formula	system	functional	absolute frequency of the imaginary mode [1/cm]	Σq_Hirshfeld (atoms of reactant 1) [e]
the transition state of the gas-phase ligand exchange Ir(acac)(cod) + Al(CH3)3 → Ir(CH3)(cod) + Al(acac)(CH3)2	singlet path, step 1 of 2; acac: acetylacetonate, cod: 1,5-cyclooctadiene	ωB97X-D3(BJ)	56	0.31